Computed values

DFT-r2SCAN predicts that the Ga vacancy (V_Ga) in monoclinic gallium oxide (charge -3, on the Ga site with 4 O at 1.84 to 1.87 Å, atom: Ga with 6 O at 1.94 to 2.01 Å, part of the defect) has a ground-state q_Bader(Ga) of 1.97 e.
DFT-r2SCAN gives the O–vacancy complex (O_N–V_N) in wurtzite gallium nitride (P6₃mc, No. 186) (in the q = 0 charge state) a net atomic charge from Bader analysis for one Ga atom 1.0 Å from the center of the defect of 0.92 e, a net atomic charge from Bader analysis for one Ga atom 1.9 Å from the center of the defect of 1.21 e, a mean QTAIM charge q(Ga) of 2 atoms 2.5 Å from the centre of the defect of 1.65 e, a net atomic charge from Bader analysis for one N atom 2.7 Å from the center of the defect of -1.59 e, a mean QTAIM charge q(Ga) of 2 atoms 3.2 Å from the centre of the defect of 1.09 e and a net atomic charge from Bader analysis for one Ga atom 3.4 Å from the center of the defect of 1.66 e.
DFT-r2SCAN gives one extra Ga atom in carbon-doped silicon oxide (SiCOH) with a 1:3 methyl-to-Si ratio (net charge 0, mean of per-cell minimum-energy sites) (remark: the glass is a bond-switching model) a Bader partial charge of gallium of 0.11 e and a total magnetisation of 1 μ_B.
r2SCAN on r2SCAN+rVV10 geometries predicts that a surface Ga atom (bonded to 5 O; 2.7 Å below the adsorbate-free surface's top heavy atom) beside intact adsorbed AlCl3 on amorphous InGaZnO₄ with a surface OH density of 6.9 nm⁻² (adsorbed at an areal density of 0.86/nm²) (remark: one small patch, and a learned potential made the glass; the surface is metastable, as it has a lower form; a bond of the surface opens) has a Bader atomic charge q(Ga) in the electronic ground state of 1.94 e and a Bader charge on Ga in the core-hole state, including the charge of the hole of 2.32 e.
DFT-r2SCAN predicts that Si on As's site next to a vacancy of As in zinc-blende GaAs (F-43m) (charge 0) has a net atomic charge from Bader analysis for one Ga atom 4.2 Å from the center of the defect of 0.51 e, a net atomic charge from Bader analysis for one As atom 4.4 Å from the center of the defect of -0.66 e, a net atomic charge from Bader analysis for one As atom 4.5 Å from the center of the defect of -0.66 e, a net atomic charge from Bader analysis for one As atom 5.1 Å from the center of the defect of -0.64 e, a net atomic charge from Bader analysis for one As atom 5.2 Å from the center of the defect of -0.66 e and a mean QTAIM charge q(As) of 4 atoms 5.3 Å from the centre of the defect of -0.67 e.
DFT-r2SCAN gives Cl at the P position (Cl_P) in zinc-blende gallium phosphide (F4̄3m, No. 216) (charge +2, atom: Ga with 3 P at 2.31 Å and 1 Cl at 2.68 Å, 2.7 Å from the defect) a ground-state q_Bader(Ga) of 0.83 e and a Bader charge difference Δq of Ga (defective minus pristine crystal) of 0.03 e.
r2SCAN on r2SCAN+rVV10 geometries gives a Ga atom (bonded to 3 C, and to O of the surface) of intact adsorbed GaEt3 on hydroxylated alpha-phase Al₂O₃ (0001) with 15.3 × 10¹⁴ bridging OH groups per cm² (adsorbed at an areal density of 0.73/nm²) a Bader atomic charge q(Ga) in the electronic ground state of 1.30 e, a Bader charge on Ga in the core-hole state, including the charge of the hole of 1.55 e and an adsorbate Bader electron gain in the core-hole state (overstates charge transfer) of 0.14.
r2SCAN on r2SCAN+rVV10 geometries gives a Ga atom (in CH3Ga; bonded to C, and to 3 Co of the surface) of reacted GaMe3 (split into CH3Ga (on Co) and 2 × CH3 (on Co)) on clean Co(0001) surface (adsorbed at an areal density of 1.19/nm²) (remark: other products may be lower) a Bader atomic charge q(Ga) in the electronic ground state of 0.58 e, a Bader charge on Ga in the core-hole state, including the charge of the hole of 0.39 e and an adsorbate Bader electron gain in the core-hole state (overstates charge transfer) of 1.15.
DFT-r2SCAN gives an Ga atom dissolved interstitially in amorphous Si₂N₂O (net charge +1, mean of per-cell minimum-energy sites) (remark: a learned potential made the glass; the guest binds to a flaw of the glass in some cells) a Bader partial charge of gallium of 1.26 e and a total magnetisation of 0 μ_B.
r2SCAN+rVV10 predicts that a single Ga atom on unsupported monolayer hexagonal BN with a one-ring, six-atom pore (adatom at its binding site) has a Bader partial charge of gallium of 0.81 e, a Hirshfeld atomic spin moment, Ga of 0.23 μ_B, a total magnetisation of 1 μ_B, a shortest Ga-N distance of 1.90 Å and a shortest Ga-B distance of 2.22 Å.
DFT-r2SCAN gives one Ga interstitial in phosphorus-doped silica glass with one P per eight Si (net charge +3, mean of per-cell minimum-energy sites) (remark: the glass is a bond-switching model) a Bader partial charge of gallium of 2.05 e and a total magnetisation of 0 μ_B.
DFT-r2SCAN predicts that an interstitial Ga atom in organosilicate glass (SiCOH) with CH3:Si = 1:1 (total charge +1, sample mean over the set of cells) (remark: the glass is a bond-switching model) has an atoms-in-molecules charge of Ga in the pre-migration state of 0.82 e, an initial-state total magnetic moment for migration of 0 μ_B, a nearest-neighbor distance of Ga in the initial state of migration of 2.31 Å and a strain energy of the glass in the initial state of migration of 0.52 eV.
r2SCAN on r2SCAN+rVV10 geometries predicts that a Ga atom (bonded to 3 C, and to O of the surface) of intact adsorbed GaEt3 on surface-hydroxylated m-HfO₂(1̄11) (2.3 OH_t and 2.3 OH_br per nm²) (adsorbed at an areal density of 0.76/nm²) has a Bader atomic charge q(Ga) in the electronic ground state of 1.32 e, a Bader charge on Ga in the core-hole state, including the charge of the hole of 1.58 e and an adsorbate Bader electron gain in the core-hole state (overstates charge transfer) of 0.16.
DFT-r2SCAN gives Ga migration by the vacancy mechanism in Al3Sc (Pm-3m) (on Al's site, paired with a vacancy of Al) a QTAIM charge of Ga in the ground-state configuration of -1.05 e, a local magnetic moment on Ga in the most stable configuration of 0.0 μ_B, a ΔV_rel (ground state) of -1.8 Å³, a nearest gallium-aluminum separation in the lowest-energy state of 2.85 Å and a nearest gallium-scandium separation in the lowest-energy state of 2.85 Å.
r2SCAN+rVV10 gives single Ga atom on free-standing monolayer 1H-MoS₂ with a V_MoS3 vacancy complex (one Mo and three neighbouring S, cut from the upper face) (relaxed adsorption geometry, approach from above) a Bader partial charge of gallium of 0.48 e, a Hirshfeld atomic spin moment, Ga of 0.05 μ_B, a total magnetisation of 1 μ_B, a shortest Ga-S distance of 2.69 Å and a shortest Ga-Mo distance of 2.99 Å.
DFT-r2SCAN predicts that Ga replacing Os at the I2 fault, (0001) plane, in hexagonal osmium (Os) (P6₃/mmc, No. 194) has a Q_Bader(Ga), site nearest the fault plane of 0.60 e, a dNN(Ga), site closest to fault plane of 2.746 Å, a gallium Bader net charge away from the fault (bulk-like site) of 0.65 e, a distance between Ga and its closest neighboring atom, far from the fault of 2.702 Å and a relaxation volume far from the fault of 0.6 Å³.